Simulation summary

r2SCAN+rVV10 predicts that the reaction SiH3* → SiH2* + H* (decomposition of an adsorbed fragment; the group's H moves to a surface Al atom that is two bonds from its site, and its Si atom bonds to a surface As atom that is three or more bonds from its site) at two bonded surface atoms (Al-SiH3 and As-H) on otherwise adsorbate-free AlAs(110) (computational cell spanning 1.36 nm^2) has a length of the new H-Al bond in the product of 1.59 Å and a length of the new Si-As bond in the product of 2.48 Å.